Crystal  Symmetry  System  Theory  Remark  Effective activation energy at 300 °C of diffusion by the Ca vacancy, formation plus migration (along b) [eV]
orthorhombic calcium monosilicide  Cmcm  0.2 at.% Ca-rich  r2SCAN + dilute-defect thermodynamics  this method missed its lab check on diffusion in compounds; uses lower magnetic states in which it wasn't relaxed  4.03